First-principles data

ordered In0.4Al0.6P0.8Sb0.2 [No. 160]
functional: PET-MAD-S 1.6 (machine-learned potential)
G_VRH: 34.12 GPa
aggregate Young's modulus Y (VRH): 87.34 GPa
C11: 115.3 GPa
C12: 43.87 GPa
C13: 35.83 GPa
C33: 134.2 GPa

Mn2FePdNi2 [No. 99]
functional: SevenNet-0 (machine-learned potential)
remark: doubtful: it relaxed to a cell whose proportions differ from the given one's by over 8%
G_VRH: 60.07 GPa
aggregate Young's modulus Y (VRH): 158.5 GPa
C11: 204.9 GPa
C12: 74.82 GPa
C13: 138.2 GPa
C33: 258.6 GPa

Pd2Au3In2 [No. 12]
functional: MACE-MPA-0 (machine-learned potential)
G_VRH: 19.35 GPa
aggregate Young's modulus Y (VRH): 54.70 GPa
Poisson's ratio (Voigt–Reuss–Hill average): 0.413
speed of sound (longitudinal, polycrystalline): 3.119 km/s
polycrystalline transverse sound velocity: 1.198 km/s
θ_D from elastic constants: 153.8 K

CaPdSeO6 [No. 149]
functional: PBEsol
G_VRH: 57.00 GPa
aggregate Young's modulus Y (VRH): 147.1 GPa
C11: 261.3 GPa
C12: 120.3 GPa
C13: 63.20 GPa

ordered Cd0.25Zn0.125Hg0.625S0.25Te0.75 [No. 8]
functional: SevenNet-0 (machine-learned potential)
G_VRH: 9.24 GPa
aggregate Young's modulus Y (VRH): 25.45 GPa
highest Gamma-point phonon wavenumber of the calculated cell: 239.0 cm^-1
ΔE_mix vs. Pmm2 CdHg3STe3 and Pmm2 CdZn3STe3: 0.485 meV per atom
Poisson's ratio (Voigt–Reuss–Hill average): 0.377
speed of sound (longitudinal, polycrystalline): 2.653 km/s

ordered In1.5Al0.5O3 [No. 187]
functional: PBEsol
G_VRH: 61.92 GPa
aggregate Young's modulus Y (VRH): 166.0 GPa
C11: 259.5 GPa
C12: 164.8 GPa
C13: 116.7 GPa

CoAg3Al3 [No. 160]
functional: MACE-MPA-0 (machine-learned potential)
G_VRH: 29.75 GPa
aggregate Young's modulus Y (VRH): 80.72 GPa
C11: 132.3 GPa
C12: 78.12 GPa
C13: 65.16 GPa
C33: 164.0 GPa

Hf2Ti2Cr3N7 [No. 160]
functional: MACE-MPA-0 (machine-learned potential)
G_VRH: 102.7 GPa
aggregate Young's modulus Y (VRH): 268.6 GPa
C11: 366.5 GPa
C12: 161.4 GPa
C13: 164.2 GPa
C33: 382.7 GPa

Sc8Si4Te3Se [R-3m]
functional: PET-OMat-S (machine-learned potential)
G_VRH: 38.51 GPa
aggregate Young's modulus Y (VRH): 97.28 GPa
C11: 113.3 GPa
C12: 38.38 GPa
C13: 50.49 GPa
C33: 110.8 GPa

Mg2CuAl [No. 99]
functional: MACE-MPA-0 (machine-learned potential)
G_VRH: 25.68 GPa
aggregate Young's modulus Y (VRH): 66.55 GPa
C11: 82.44 GPa
C12: 35.13 GPa
C13: 44.89 GPa
C33: 74.40 GPa

CsRbPdH4 [No. 118]
functional: PBEsol
G_VRH: 5.56 GPa
aggregate Young's modulus Y (VRH): 14.72 GPa
highest Gamma-point phonon wavenumber of the calculated cell: 1854 cm^-1
ΔE_mix vs. P42/mnm Cs2PdH4 and P42/mnm Rb2PdH4: 5.530 meV per atom
Poisson's ratio (Voigt–Reuss–Hill average): 0.322
speed of sound (longitudinal, polycrystalline): 2.441 km/s

Sc3RuCoAl4 [P-6]
functional: MACE-MPA-0 (machine-learned potential)
G_VRH: 59.42 GPa
aggregate Young's modulus Y (VRH): 150.6 GPa
C11: 192.5 GPa
C12: 73.59 GPa
C13: 76.58 GPa
C33: 142.2 GPa

Au3Ag2 [P4/m]
functional: PET-OMAD-S (machine-learned potential)
G_VRH: 33.28 GPa
aggregate Young's modulus Y (VRH): 92.36 GPa
C11: 177.8 GPa
C12: 116.0 GPa
C13: 118.0 GPa
C33: 170.3 GPa

Cu2SiTe3 [No. 43]
functional: PBEsol
G_VRH: 25.29 GPa
aggregate Young's modulus Y (VRH): 66.58 GPa
Poisson's ratio (Voigt–Reuss–Hill average): 0.316
speed of sound (longitudinal, polycrystalline): 4.013 km/s
polycrystalline transverse sound velocity: 2.080 km/s
θ_D from elastic constants: 235.6 K

In2Ga2BAs5 [No. 119]
functional: PBEsol
G_VRH: 35.18 GPa
aggregate Young's modulus Y (VRH): 90.32 GPa
C11: 114.6 GPa
C12: 38.21 GPa
C13: 51.83 GPa
C33: 114.6 GPa

CuCdGaS3 [No. 8]
functional: r2SCAN
G_VRH: 27.42 GPa
aggregate Young's modulus Y (VRH): 73.06 GPa
Poisson's ratio (Voigt–Reuss–Hill average): 0.332
speed of sound (longitudinal, polycrystalline): 4.884 km/s
polycrystalline transverse sound velocity: 2.449 km/s
θ_D from elastic constants: 297.9 K